DFT results

- Na2ZnS2 (Ibam): HSEsol net magnetic moment 0.0 μB/atom
- HTT NiLa2O4: PBE+U theoretical least direct gap 2.49 eV
- Zr2CCl2 (P-3m1): r2SCAN+rVV10 volume 18 Å³/atom
- VZrSi (P4/nmm): PBE bulk modulus 156 GPa
- PdSnF8 (C2): r²SCAN formation energy -2.0 eV/atom
- HgNi2Hf2 (Cmmm): r²SCAN formation energy -0.4 eV/atom
- Hf5Sc2O13 (P1): r²SCAN static dielectric constant 22
- Fe11Co3Rh2 (Pm-3m): r²SCAN volume 12 Å³/atom